First-principles data

According to LDA, Cu substituting for Ir in V6IrNi (space group Pm-3) (1 in 4) has a density of states within about 0.4 eV of the Fermi energy of 1.152 states/eV per atom.
At the r²SCAN level, substitutional In on the Mg site (InMg) (site 2 of 5) in BiMg15 (space group P-6m2, #187) (1 in 30) shows a density of states within about 0.4 eV of the Fermi energy of 0.402 states/eV per atom.
According to N12, Hf2Co4Si3Ge (space group Amm2, #38) has a density of states within about 0.4 eV of the Fermi energy of 0.595 states/eV per atom and a ΔH_mix relative to Co2HfSi2 (I4/mmm) and Co2HfGe2 (I4/mmm) of 0.807 meV per atom.
At the HSE level, Ir2Ba (space group P4332, #212) shows a density of states within about 0.4 eV of the Fermi energy of 0.502 states/eV per atom.
According to GGA-PBEsol, substitutional Ni on the vanadium site (Ni_V) in VMg2O4 (space group Fd-3m, #227) (1 in 4) has a density of states within about 0.4 eV of the Fermi energy of 0.399 states/eV per atom, a spin polarization ratio near the Fermi energy of 18.29 %, a net spin magnetic moment per cell of 3.687 μ_B and a maximum spin magnetic moment on a single atom of 1.661 μ_B.
At the HSE level, substitutional Pt on the Co site (PtCo) (site 5 of 5) in Ni3Co5Fe2 (space group P3m1, #156) (20% Pt) shows a density of states within about 0.4 eV of the Fermi energy of 0.366 states/eV per atom, a spin polarization ratio near the Fermi energy of -40.15 %, a net spin magnetic moment per cell of 16.41 μ_B and a maximum spin magnetic moment on a single atom of 3.178 μ_B.
According to optPBE-vdW, Au6Pd3Mn2 (space group C2/m, #12) has a density of states within about 0.4 eV of the Fermi energy of 0.394 states/eV per atom, a spin polarization ratio near the Fermi energy of -25.48 % and a maximum spin magnetic moment on a single atom of 3.904 μ_B.
At the GGA-PBEsol level, substitutional Al on the Zn site (AlZn) (next to 3 Au, 4 Pt and 5 Zn) in Zn6AuPt2 (space group C2/m, #12) (1 in 24) shows a density of states within about 0.4 eV of the Fermi energy of 0.260 states/eV per atom.
According to HSE, GaPdRu2Sc4 (space group R-3m, #166) has a density of states within about 0.4 eV of the Fermi energy of 0.355 states/eV per atom.
According to BEEF-vdW, substitutional Ag on the Cu site (AgCu) in Al2CuPt3 (space group P4/mmm, #123) (1 in 4) has a density of states within about 0.4 eV of the Fermi energy of 0.313 states/eV per atom.
According to HSE, substitutional Cd on the Al site (CdAl) in Al4CuNi3 (space group Im-3m, #229) (1 in 16) has a density of states within about 0.4 eV of the Fermi energy of 0.270 states/eV per atom.
According to r²SCAN, TaGe (space group P213) has a density of states within about 0.4 eV of the Fermi energy of 0.334 states/eV per atom.
At the GGA-PBEsol level, a neutral Al-on-Ni antisite (AlNi) (site 4 of 4) in AlNi9Ta2 (space group P4/mmm, #123) (48-atom cell) shows a density of states within about 0.4 eV of the Fermi energy of 0.821 states/eV per atom.
According to GGA-PBEsol, substitutional N on the O site (NO) in Zr3HfO (space group R-3m, #166) (1 in 7) has a density of states within about 0.4 eV of the Fermi energy of 0.811 states/eV per atom.
At the optB88-vdW level, Hf3Se (space group Cmcm, #63) shows a density of states within about 0.4 eV of the Fermi energy of 0.655 states/eV per atom.
At the r²SCAN+rVV10 level, GaNiIr2Ti3Si2 (space group Amm2, #38) shows a density of states within about 0.4 eV of the Fermi energy of 0.595 states/eV per atom and a ΔH_mix relative to Ti3Ir2NiGa3 (P-62m) and Ti3Ir2NiSi3 (P-62m) of -12.29 meV per atom.
According to r²SCAN, Bi2Pd4Sr (space group P42/mnm, #136) has a density of states within about 0.4 eV of the Fermi energy of 0.510 states/eV per atom.
At the r²SCAN level, substitutional Re on the Ti site (ReTi) (site 1 of 2) in Al3Ti (space group I4/mmm, #139) (25% Re) shows a density of states within about 0.4 eV of the Fermi energy of 0.433 states/eV per atom.
At the r²SCAN level, a neutral Si-on-C antisite (SiC) in SnSi4CGe4 (space group I-4m2, #119) (50-atom cell) shows a density of states within about 0.4 eV of the Fermi energy of 0.122 states/eV per atom.
At the rev-vdW-DF2 level, a neutral Ru-on-Ti antisite (RuTi) (next to 1 Al, 8 Ru and 5 Ti) in Al3Ru8Ti5 (space group P2/m, #10) (32-atom cell) shows a density of states within about 0.4 eV of the Fermi energy of 0.520 states/eV per atom.
At the r²SCAN level, neutral C at an interstitial site (C_i) in MoWNb2 (space group P4/mmm, #123) (32-atom cell) shows a density of states within about 0.4 eV of the Fermi energy of 0.593 states/eV per atom.
At the HISS level, neutral interstitial Ti (Ti_i) in Ti5Ge2Sb (space group I4/mcm, #140) (32-atom cell) shows a density of states within about 0.4 eV of the Fermi energy of 0.582 states/eV per atom.
At the LDA level, Ni4Ti3 (space group R-3, #148) shows a density of states within about 0.4 eV of the Fermi energy of 0.935 states/eV per atom.
At the GGA-PBEsol level, substitutional Co on the Pt site (CoPt) (next to 4 Cu and 8 Pt) in CuPt6Sb (space group P4/mmm, #123) (1 in 24) shows a density of states within about 0.4 eV of the Fermi energy of 0.742 states/eV per atom, a spin polarization ratio near the Fermi energy of -10.06 % and a maximum spin magnetic moment on a single atom of 1.994 μ_B.
At the GGA-PBEsol level, substitutional Co on the Cu site (CoCu) in spinel GeCu2O4 (space group I41/amd, #141) (1 in 8) (remark: not the ground state; doubtful: it relaxed to a cell whose proportions differ from the given one's by over 8%) shows a density of states within about 0.4 eV of the Fermi energy of 0.383 states/eV per atom, a spin polarization ratio near the Fermi energy of -40.61 %, a net spin magnetic moment per cell of 9.662 μ_B and a maximum spin magnetic moment on a single atom of 2.592 μ_B.
At the r²SCAN-L level, substitutional Al on the Sb site (AlSb) in GaRhSb (space group F-43m, #216) (1 in 8) shows a density of states within about 0.4 eV of the Fermi energy of 0.456 states/eV per atom.
According to HSE06+D3(BJ), TiZrSe2Te2 (space group Pm, #6) has a density of states within about 0.4 eV of the Fermi energy of 0.202 states/eV per atom.
According to r²SCAN, substitutional Au on the Cu site (AuCu) in Cu4RbSe3 (space group P4/mmm, #123) (1 in 16) has a density of states within about 0.4 eV of the Fermi energy of 0.485 states/eV per atom.
According to PBEsol+D3, hcp Ag (space group P63/mmc, #194) has a density of states within about 0.4 eV of the Fermi energy of 0.302 states/eV per atom.
According to vdW-DF3-opt1, Mo2VZrN4 (space group P2/m, #10) has a density of states within about 0.4 eV of the Fermi energy of 0.457 states/eV per atom.
According to GGA-PBEsol, substitutional Pb on the Ge site (PbGe) in AlMo4GeC2 (space group P-6m2, #187) (1 in 4) has a density of states within about 0.4 eV of the Fermi energy of 0.594 states/eV per atom.
At the optPBE-vdW level, Hf6CoGa2 (space group P-62m) shows a density of states within about 0.4 eV of the Fermi energy of 1.017 states/eV per atom.